Calculated properties

the aqueous cleavage of the Ge-Ge bond of GeH2(GeH3)-GeH3 (a cluster model of germanium) by HF2⁻, 6 further explicit waters, etchant at 1 mol/L, direct path with no adduct
functional: LC-ωPBE-D3(BJ)/SMD//B3LYP-D4
remark: this method missed its lab check; no saddle was found, so a constrained structure stands in for it
TS1 free energy relative to the separate reactants at 25 °C (Ge-F forms, Ge-Ge breaks, 2 H transfers): 166.5 kJ mol⁻¹

α-quartz SiO2, defect pair of a magnesium-on-silicon substitution and a magnesium-on-silicon substitution (Mg_Si–Mg_Si), charge -1, spin 1/2, about C1 symmetry, nucleus: Si with 4 O at 1.56 to 1.64 Å, 3.88 Å from the atom with the most spin
functional: PBEsol on HSE06 geometries
spin-up minus spin-down electron count in the atom's Voronoi cell: 0.004 electrons

homogeneous gas-phase protolytic reaction between NbH3Cl2 and H2 producing NbH4Cl and HCl
functional: ωB97M-V//ωB97X-D3(BJ)
remark: this method missed its lab check on transition metals' reaction enthalpies
reaction enthalpy ΔHr (298 K): 194.9 kJ mol⁻¹
free enthalpy of reaction ΔrG at 100 °C and 1 bar: 182.7 kJ mol⁻¹
free enthalpy of reaction ΔrG at 200 °C and 1 bar: 179.4 kJ mol⁻¹
free enthalpy of reaction ΔrG at 300 °C and 1 bar: 176.3 kJ mol⁻¹
free enthalpy of reaction ΔrG at 400 °C and 1 bar: 173.2 kJ mol⁻¹

amorphous In-Ga-Zn-O (In:Ga:Zn = 1:4:1), Ga atom (bonded to 4 O; 3.47 Å from the defect) at an O vacancy (charge 0; the missing O was bonded to 3 Ga; nearest metals Ga at 1.4 Å, Ga at 1.7 Å, Ga at 2.4 Å, Ga at 3.5 Å and In at 3.6 Å)
functional: HSE06 on r²SCAN geometries
remark: such values missed their lab check; a learned potential made the glass
⁷¹Ga QCC (C_Q): -12.2 MHz

CF3CHCHC(CF3)O(ads) → CF3CCHC(CF3)O(ads) + H(ads) on Al/Cu-terminated θ-CuAl2(101)
functional: rev-vdW-DF2
remark: not checked against measurements; the surface itself rearranges
reaction energy relative to isolated adsorbed species, without coadsorbate interactions: 0.19 eV

amorphous InGaO_x (In/Ga = 3/1), O atom (bonded to 4 In; 3.70 Å from the defect) at an O vacancy holding two H (charge 0; as two H on metals; the missing O was bonded to 3 In and 1 Ga; nearest metals In at 2.1 Å, Ga at 2.2 Å, In at 2.3 Å, In at 2.4 Å and In at 3.3 Å)
functional: LAK on r²SCAN geometries
remark: such values missed their lab check; a learned potential made the glass
¹⁷O quadrupolar coupling constant C_Q: -1.71 MHz

amorphous In-Ga-Zn-O (In:Ga:Zn = 2:1:2), O atom (bonded to 2 In and 2 Zn; 3.59 Å from the defect) at an O vacancy holding one H (charge +1; as H on metal; the missing O was bonded to 3 In and 1 Zn; nearest metals In at 1.8 Å, Zn at 2.0 Å, In at 2.2 Å, Ga at 3.5 Å and Zn at 3.7 Å)
functional: r2SCAN
remark: not checked against measurements; a learned potential made the glass; includes a lasting rearrangement of the glass; without the cell's charged background, about 0.2 eV higher per unit of positive charge; with the core hole its sign may differ
initial-state O 1s core-level shift (CLS) from the mean O binding energy in the defect-free film: 0.12 eV
initial-state oxygen 1s core-electron binding energy minus that of the same atom without the defect: -0.11 eV

reaction CH3C(C)C(C)CH3* → 2 CH3CC* on Ru/Si-terminated CsCl-type RuSi(110) precovered with 14.4 Si per nm², 0.97 nm² surface supercell
functional: rev-vdW-DF2
remark: not checked against measurements; the surface itself rearranges; the layer rearranges into a higher form than its reference, and a lower one may exist
reaction energy relative to isolated adsorbed species, without coadsorbate interactions: 1.25 eV

ZnTe (F-43m) with Sb replacing 3.12% of the Te atoms (5.6×10²⁰ cm⁻³), neutral dopant repeated periodically, cell clamped at the dopant-free r2SCAN+rVV10 lattice, SO coupling ignored
functional: LAK on r²SCAN geometries
remark: not checked against measurements
calculated band gap Eg of the undoped host: 2.136 eV

Si-I, defect pair of substitutional antimony and substitutional platinum (Sb_Si–Pt_Si), net magnetization 0 μB (q = +1), 1 μB (q = 0)
functional: HSE06
remark: such values missed their lab check
E(q = +1, Req of q = 0) − E(q = +1, Req of q = +1): 0.14 eV
Huang–Rhys factor in charge state +1, starting from the geometry of charge state 0: 8.3
effective phonon energy ħΩ in charge state +1, along the +1/0 configuration coordinate: 17 meV
E(q = 0, Req of q = +1) − E(q = 0, Req of q = 0): 0.14 eV
Huang–Rhys factor in charge state 0, starting from the geometry of charge state +1: 8.3
effective phonon energy ħΩ in charge state 0, along the +1/0 configuration coordinate: 16 meV

Pca2₁ Hf0.5Zr0.5O2 with 12.5% Ti on the cation sites, (111) film, +2% biaxial strain, Hf14Zr14Ti4O64 SQS cell, homogeneous polarization switching via Pbcm with O crossing the cation planes
functional: r2SCAN
remark: the same calculation in r2SCAN+rVV10 missed its lab check; real films switch at far lower fields
Ec,int from the path's maximum slope, forward direction: 13.5 MV/cm
intrinsic coercive field from the maximum slope of the switching path, backward: 14.5 MV/cm

gas-phase ligand-exchange reaction W(CH3)6 + BH3 → WH(CH3)5 + BH2CH3
functional: ωB97M-V//ωB97X-D3(BJ) (ωB97X-V for some structures)
Eckart tunneling coefficient of the highest-lying transition state at 100 °C: 1
Eckart tunneling coefficient of the highest-lying transition state at 200 °C: 1
Eckart tunneling coefficient of the highest-lying transition state at 300 °C: 1
Eckart tunneling coefficient of the highest-lying transition state at 400 °C: 1

elementary step CH3CH2OH* ⟶ CH3CHOH* + H* on a Ru(0001) surface precovered with 4-isopropyltoluene at 0.6 nm⁻², 1.59 nm² cell, cymene: p-cymene
functional: harmonic transition-state theory on RPBE//rev-vdW-DF2
lg(k_fwd/s⁻¹) at 200 °C: 4.8
lg(k_fwd/s⁻¹) at 300 °C: 6.1
lg(k_fwd/s⁻¹) at 400 °C: 7.1
log₁₀(k_−1/s⁻¹), reverse step, per site with θ = 1 for each reacting adsorbate, T = 300 °C: 7.2

thermal ALD of CoSi2 on Co/Si-terminated CoSi2(110) from Co(EtCp)2, then SiH3Cl, doses: 10 Pa for 2 s then 100 Pa for 10 s, with 5 s purges
functional: a mean-field microkinetic model on optB88-vdW//rev-vdW-DF2 (worse than guessing on published processes)
remark: this model missed its lab check; growth from the precursor alone may be false; the model has no sink for the precursor's carbon, so any that stays limits growth; saturation is unsure, as dense layers rebuild the surface; no growth of CoSi2, with solid SiC favoured; that may be false, as this functional puts deposition too far uphill
net Co loading per cycle at T = 100 °C: 0.00 atoms/nm²
net Si loading per cycle at T = 100 °C: 0.00 atoms/nm²
net Co loading per cycle at T = 200 °C: 0.00 atoms/nm²
net Si loading per cycle at T = 200 °C: 0.00 atoms/nm²
net Co loading per cycle at T = 300 °C: 0.0071 atoms/nm²
net Si loading per cycle at T = 300 °C: 0.014 atoms/nm²

atomic N adsorbed on Mo(110) precovered with 2.3 (EtCp) per nm², 1.75 nm² cell
functional: optB88-vdW//rev-vdW-DF2
remark: the same calculation in rev-vdW-DF2 missed its lab check on clean surfaces
formation energy relative to NH3(g) and H2(g): -0.99 eV

wurtzite CdS (P63mc), Bi on S's site, with the pure elements as reservoirs
functional: r²SCAN+rVV10 with HSE06 band edges
remark: not checked against measurements
E_form (EF at midgap): 3.34 eV
favoured charge state with the Fermi energy at the middle of the band gap: 0.00 e